Calculated properties

DD-RSH-CAM predicts that interstitial Ag in α-Al2O3 (R-3c) has a nearest-neighbour distance dNN of Ag (neighbour: O), charge -1 of 2.20 Å.

DFT-r2SCAN gives Ag_i in c-indium sesquioxide a nearest-neighbour distance dNN of Ag (neighbour: O), charge +3 of 2.21 Å, a nearest-neighbour distance dNN of Ag (neighbour: O), charge +2 of 2.23 Å and a nearest-neighbour distance dNN of Ag (neighbour: O), charge +1 of 2.37 Å.

DFT-r2SCAN gives Ag_i in t-zirconium oxide (remark: this charge state isn't settled) a nearest-neighbour distance dNN of Ag (neighbour: O), charge +4 of 2.09 Å.

DFT-HSE06 gives Ag_Hf in ferroelectric orthorhombic hafnium dioxide a nearest-neighbour distance dNN of Ag (neighbour: O), charge -2 of 2.08 Å, an Ag off-site displacement, q = -2 of 0.18 Å, a nearest-neighbour distance dNN of Ag (neighbour: O), charge -3 of 2.18 Å and an Ag off-site displacement, q = -3 of 0.10 Å.

DD-RSH-CAM predicts that Ag_i in C-type yttrium(III) oxide (remark: the guest may have taken a host atom's site) has a nearest-neighbour distance dNN of Ag (neighbour: O), charge -1 of 2.24 Å.

DD-RSH-CAM predicts that Ag_Sn in tetragonal rutile stannic oxide has a nearest-neighbour distance dNN of Ag (neighbour: O), charge +1 of 2.00 Å, an Ag off-site displacement, q = +1 of 0.00 Å, a nearest-neighbour distance dNN of Ag (neighbour: O), charge 0 of 2.01 Å, an Ag off-site displacement, q = 0 of 0.00 Å, a nearest-neighbour distance dNN of Ag (neighbour: O), charge -1 of 2.12 Å and an Ag off-site displacement, q = -1 of 0.00 Å.